* gaseous LaCl2(SMe), name: dichloro(methanethiolato)lanthanum: binary-encounter-Bethe (BEB) theory on G0W0 levels//ωB97X-D3(BJ) (remark: not checked against measurements) k_iz (Maxwellian, T_e = 2 eV) 7.5e-16 m³/s, k_iz (Maxwellian, T_e = 3 eV) 5.7e-15 m³/s, k_iz (Maxwellian, T_e = 5 eV) 3.4e-14 m³/s, k_iz (Maxwellian, T_e = 10 eV) 1.6e-13 m³/s
* gaseous MoF4(NH2), name: amidotetrafluoromolybdenum: binary-encounter-Bethe (BEB) theory on G0W0 levels//ωB97X-D3(BJ) (remark: not checked against measurements) k_iz (Maxwellian, T_e = 2 eV) 8.5e-17 m³/s, k_iz (Maxwellian, T_e = 3 eV) 9.5e-16 m³/s, k_iz (Maxwellian, T_e = 5 eV) 8.4e-15 m³/s, k_iz (Maxwellian, T_e = 10 eV) 5.7e-14 m³/s
* gaseous CrO2Cl(NH2), name: amidochlorodioxochromium: binary-encounter-Bethe (BEB) theory on G0W0 levels//ωB97X-D3(BJ) (remark: not checked against measurements) k_iz (Maxwellian, T_e = 2 eV) 1.8e-16 m³/s, k_iz (Maxwellian, T_e = 3 eV) 1.8e-15 m³/s, k_iz (Maxwellian, T_e = 5 eV) 1.3e-14 m³/s, k_iz (Maxwellian, T_e = 10 eV) 7.6e-14 m³/s
* gaseous RuF(CO)2, name: dicarbonylfluororuthenium: binary-encounter-Bethe (BEB) theory on G0W0 levels//ωB97X-D3(BJ) (remark: not checked against measurements) k_iz (Maxwellian, T_e = 2 eV) 2.5e-16 m³/s, k_iz (Maxwellian, T_e = 3 eV) 2e-15 m³/s, k_iz (Maxwellian, T_e = 5 eV) 1.4e-14 m³/s, k_iz (Maxwellian, T_e = 10 eV) 7.5e-14 m³/s
* gaseous CoF(CO)3, name: tricarbonylfluorocobalt: binary-encounter-Bethe (BEB) theory on G0W0 levels//ωB97X-D3(BJ) (remark: not checked against measurements; a ground state's spin is unsure) k_iz (Maxwellian, T_e = 2 eV) 2.2e-16 m³/s, k_iz (Maxwellian, T_e = 3 eV) 1.8e-15 m³/s, k_iz (Maxwellian, T_e = 5 eV) 1.2e-14 m³/s, k_iz (Maxwellian, T_e = 10 eV) 7.1e-14 m³/s
* gaseous BMe2(OEt), name: ethoxydimethylborane: binary-encounter-Bethe (BEB) theory on G0W0 levels//ωB97X-D3(BJ) (remark: not checked against measurements) k_iz (Maxwellian, T_e = 2 eV) 2.1e-16 m³/s, k_iz (Maxwellian, T_e = 3 eV) 2.2e-15 m³/s, k_iz (Maxwellian, T_e = 5 eV) 1.7e-14 m³/s, k_iz (Maxwellian, T_e = 10 eV) 1e-13 m³/s
* gaseous MoCl5, name: molybdenum pentachloride: binary-encounter-Bethe (BEB) theory on G0W0 levels//ωB97X-D3(BJ) (remark: not checked against measurements) k_iz (Maxwellian, T_e = 2 eV) 4.3e-16 m³/s, k_iz (Maxwellian, T_e = 3 eV) 4.1e-15 m³/s, k_iz (Maxwellian, T_e = 5 eV) 2.9e-14 m³/s, k_iz (Maxwellian, T_e = 10 eV) 1.6e-13 m³/s
* gaseous GaMe(OSiH3), name: methyl(siloxo)gallium: binary-encounter-Bethe (BEB) theory on G0W0 levels//ωB97X-D3(BJ) (remark: not checked against measurements) k_iz (Maxwellian, T_e = 2 eV) 4e-16 m³/s, k_iz (Maxwellian, T_e = 3 eV) 2.9e-15 m³/s, k_iz (Maxwellian, T_e = 5 eV) 1.8e-14 m³/s, k_iz (Maxwellian, T_e = 10 eV) 8.9e-14 m³/s
* gaseous SiMe3(NMe2), name: (dimethylamino)trimethylsilane (DMATMS): binary-encounter-Bethe (BEB) theory on G0W0 levels//ωB97X-D3(BJ) (remark: not checked against measurements) k_iz (Maxwellian, T_e = 2 eV) 5.5e-16 m³/s, k_iz (Maxwellian, T_e = 3 eV) 4.3e-15 m³/s, k_iz (Maxwellian, T_e = 5 eV) 2.9e-14 m³/s, k_iz (Maxwellian, T_e = 10 eV) 1.5e-13 m³/s
* gaseous InCl2(OSiH3), name: dichloro(siloxo)indium: binary-encounter-Bethe (BEB) theory on G0W0 levels//ωB97X-D3(BJ) (remark: not checked against measurements) k_iz (Maxwellian, T_e = 2 eV) 2.5e-16 m³/s, k_iz (Maxwellian, T_e = 3 eV) 2.6e-15 m³/s, k_iz (Maxwellian, T_e = 5 eV) 1.9e-14 m³/s, k_iz (Maxwellian, T_e = 10 eV) 1.1e-13 m³/s
* gaseous MoFCl, name: chlorofluoromolybdenum: binary-encounter-Bethe (BEB) theory on G0W0 levels//ωB97X-D3(BJ) (remark: not checked against measurements) k_iz (Maxwellian, T_e = 2 eV) 3.5e-16 m³/s, k_iz (Maxwellian, T_e = 3 eV) 2.6e-15 m³/s, k_iz (Maxwellian, T_e = 5 eV) 1.6e-14 m³/s, k_iz (Maxwellian, T_e = 10 eV) 7.5e-14 m³/s
* gaseous WF(OH), name: fluoro(hydroxo)tungsten: binary-encounter-Bethe (BEB) theory on G0W0 levels//ωB97X-D3(BJ) (remark: not checked against measurements; a ground state's spin is unsure) k_iz (Maxwellian, T_e = 2 eV) 8.5e-16 m³/s, k_iz (Maxwellian, T_e = 3 eV) 4.4e-15 m³/s, k_iz (Maxwellian, T_e = 5 eV) 2e-14 m³/s, k_iz (Maxwellian, T_e = 10 eV) 7.8e-14 m³/s